Simulation summary

According to DFT-LDA, monoclinic La3Ni7Cu2(100) in C2/m, monoclinic (12.3 Å thick film) has a density of states within about 0.2 eV of the Fermi energy of 0.675 states/eV per atom.
According to GGA-PBEsol, tetragonal BaPtIn3(100) in I4mm, tetragonal (7.1 Å thick film) (remark: doubtful) has a density of states within about 0.2 eV of the Fermi energy of 0.669 states/eV per atom.
At the mBEEF level, the (10-10) surface of Hf3RhPd2Al3 in P-62m (6.2 Å film) shows a density of states within about 0.2 eV of the Fermi energy of 0.943 states/eV per atom.
According to GGA-PBEsol, the (101) surface of Ru2Al3 in I4/mmm (9.0 Å film) has a density of states within about 0.2 eV of the Fermi energy of 0.444 states/eV per atom.
At the r²SCAN level, tetragonal MnGa3(100) in P4_2/mnm, tetragonal (6.2 Å thick film) shows a density of states within about 0.2 eV of the Fermi energy of 0.416 states/eV per atom, a DOS spin polarization near E_F of 21.17 % and a largest on-site spin moment of 4.203 μ_B.
According to DFT-LDA, orthorhombic Y4CN(110) in Imma, orthorhombic (7.5 Å thick film) has a density of states within about 0.2 eV of the Fermi energy of 0.918 states/eV per atom.
At the rVV10 level, a two-dimensional crystal of monoclinic TiSnTaS6 in Cm, monoclinic (N = 2 layers) shows a density of states within about 0.2 eV of the Fermi energy of 0.305 states/eV per atom.
According to GGA-PBEsol, tetragonal BaSn2Ge2(100) in I4/mmm, tetragonal (9.8 Å thick film) (remark: doubtful) has a density of states within about 0.2 eV of the Fermi energy of 0.444 states/eV per atom.
At the v2-sregTM level, the (001) surface of Pt2GeSn in Pmmn (13.7 Å film) shows a density of states within about 0.2 eV of the Fermi energy of 0.376 states/eV per atom.
According to HSE, tetragonal Ag8In(100) in I4/mmm, tetragonal (17.3 Å thick film) (remark: doubtful) has a density of states within about 0.2 eV of the Fermi energy of 0.226 states/eV per atom.
At the r²SCAN level, orthorhombic Sc3Rh(010) in Pnma, orthorhombic (12.6 Å thick film) shows a density of states within about 0.2 eV of the Fermi energy of 1.190 states/eV per atom.
According to DFT-LDA, monoclinic Ag2Zn8Ga(100) in C2/m, monoclinic (13.4 Å thick film) has a density of states within about 0.2 eV of the Fermi energy of 0.313 states/eV per atom.